First-principles data

Calculations on orthorhombic ordered W0.5Mo0.5 (space group Amm2) (+1.5% uniaxial strain parallel to [010]) with DFT (LDA) yield a density of states within about 0.2 eV of the Fermi level of 0.539 states/eV per atom.